DFT (LDA) predicts that I3 K1 Rb1 Tl1 (#15) has a formation energy from the elements of -1.50 eV atom⁻¹.